First-principles data

cubic CdO₄Te (F4̄3m), under 1.5 GPa by r2SCAN+rVV10 => electron effective mass 0.35 electron masses
orthorhombic barium strontium titanium oxide (BaSrTi₂O₆) (Amm2) by MACE-MPA-0 (machine-learned potential) => volume 13 Å³ per atom
spinel N₄Sn₃ by PBEsol => electron effective mass 0.09 electron masses
trigonal scandium indium nitride (ScInN₂) (P3m1) by GW (G0W0@PBE) => theoretical band gap 2.2 eV